Simulation summary

When an O atom (bonded to 1 Ga and 3 Zn; 3.71 Å from the defect) at an O vacancy with one H 3.6 Å away (charge -1; as H on metal; the missing O was bonded to 4 Zn; the metals nearest to the vacant site are Zn at 1.6 Å, In at 1.6 Å, Zn at 1.9 Å, Zn at 3.3 Å and Zn at 3.5 Å) in amorphous In-Ga-Zn oxide (In:Ga:Zn = 1:3:6) is calculated with r²SCAN (remark: not checked against measurements; a learned potential made the glass; metals trap two of the electrons, and in HSE06 such forms are almost never as stable as charge +1; without the cell's charged background, about 0.2 eV higher per unit of positive charge; with the core hole its sign may differ), the O 1s XPS binding energy shift (initial-state approximation) referenced to the mean of all O sites in the defect-free film is 0.16 eV and the O 1s BE shift (initial state only, same atom, defective minus pristine) is 0.16 eV. We ran r²SCAN on an O atom (bonded to 4 Zn; 2.83 Å from the defect) at an O vacancy holding one H (charge -1; as H on metal; the missing O was bonded to 4 Zn; nearest metals Zn at 1.8 Å, Zn at 1.8 Å, Zn at 2.0 Å, Zn at 2.2 Å and Ga at 3.1 Å) in amorphous Ga-Zn oxide (Ga:Zn = 1:2) (remark: not checked against measurements; a learned potential made the glass; it may ionize in a larger cell; metals trap two of the electrons, and in HSE06 such forms are almost never as stable as charge +1; without the cell's charged background, about 0.2 eV higher per unit of positive charge; with the core hole its sign may differ) and found that its O 1s XPS binding energy shift (initial-state approximation) referenced to the mean of all O sites in the defect-free film is -0.02 eV and its O 1s BE shift (initial state only, same atom, defective minus pristine) is 0.08 eV.